DFT results

Mg2CdZn3S6 [P31m] | DFT-HSE06 (remark: doubtful: it includes the strain energy of another functional's geometry) | energy of mixing ΔE_mix (reference states: MgZnS2 and CdZnS2, both in space group P3m1) -1.688 meV atom⁻¹